Simulation summary

tetragonal VPd$_{2}$Pt [P4/mmm, no. 123] by MS-B86bl => formation energy -0.42 eV per atom